DFT results

RPBE ΔSCF on r2SCAN+rVV10 geometries gives a surface Ta atom (bonded to 5 N, and to S of the adsorbate; 0.6 Å below the adsorbate-free surface's top heavy atom; one of 2 alike) beside reacted H2S (split into SH (on Ta) and H (on Ta)) on bare, distorted (100) surface of cubic TaN (adsorption density 0.65 nm⁻²) (remark: its lab check passed, but had no case like this; the thin slab distorts; the surface is metastable, as it has a lower form; the slab is probably too thin, so it may be 0.4 eV off; its calibration, in a metal, may not carry over; other products may be lower) a Ta 4f7/2 core-electron binding energy (CEBE) from EF on a scale anchored to one measured line of 23.61 eV. RPBE//rev-vdW-DF2 gives the reaction Ti(CH3)Cl3* + Si* → Ti(CH3)Cl2* + SiCl* on Si-terminated C54-TiSi2(111) (remark: this method puts whole depositions too far uphill; the surface itself rearranges; a pose that displaces a surface atom is lower) a reaction energy with each species adsorbed separately of 0.48 eV. transition-state theory on ωB97M-V//r2SCAN+rVV10 gives WCl5 adsorbed on amorphous HfO2 with 6.7 OH per nm² (1.19 nm² cell) (remark: not checked against measurements; includes a rearrangement of the surface; one patch of a glass that a learned potential made) an Arrhenius activation energy of molecular desorption at 250 °C of 3.12 eV, a log10 of the first-order rate constant for molecular desorption in s⁻¹ at 150 °C of -19.0, a log10 of the first-order rate constant for molecular desorption in s⁻¹ at 250 °C of -11.9, a log10 of the first-order rate constant for molecular desorption in s⁻¹ at 350 °C of -7.1 and a log10 of the first-order rate constant for molecular desorption in s⁻¹ at 450 °C of -3.6. PBE0-D3(BJ) gives the gas-phase reaction Al(C2H5)2(dmap) → Al(CH3N(CH2)CH2CH(CH3)O)(C2H5) + C2H6 (dmap: 1-dimethylamino-2-propoxide) (remark: not checked against measurements) a 298 K enthalpy of reaction of 95.4 kJ/mol and a ΔS_reaction (T = 298 K, P = 1 bar) of 154 J/(mol K). r2SCAN predicts that the B-H pair (B_Ge–H_i) in zinc-blende Si0.5Ge0.5 (an ordered alloy, charge 0, C3v symmetry, local vibrational mode: the highest of 6, an asymmetric B-H-Si stretch) has a fractional contribution of the defect's hydrogen atom to the kinetic energy of the mode of 0.98 and a vibration angle of the defect's H atom from a ⟨111⟩ direction of 0 deg. r2SCAN+rVV10 gives the ligand transfer O* + CCl4 → O-CCl3* + Cl*, which hands Cl to a top Si atom (originally bonded to 4 O) on a-SiO2 with free OH at 1.4 per nm² (cell area 1.45 nm²) (remark: not checked against measurements; one patch of a glass that a learned potential made; the site is in a strained three-membered ring; the surface is metastable, as it has a lower form) an initial-state adsorption energy E_ads (negative values indicate binding) of -0.56 eV and a ΔE_rxn (separated reactants → product) of -1.75 eV. B2GP-PLYP-D3(BJ)//ωB97X-D3(BJ) predicts that the gas-phase dissociative electron attachment e⁻ + ZrF4(C2H4) → ZrF3(C2H4) + F⁻ (remark: not checked against measurements) has a thermochemical threshold at 0 K of 2.67 eV. HSE06 gives a missing O atom (VO) in N2OSi2 (Cmc21, orthorhombic) (total magnetic moment 1 μB for q = +1 and 0 μB for q = 0) (remark: one charge is never the lowest (negative U)) a mass-weighted structural difference ΔQ = (Σ mi ΔR_i²)^½ between charge states +1 and 0 of 2.88 amu^½ Å and a largest shift in atomic position between the relaxed +1 and 0 charge states of 0.33 angstrom.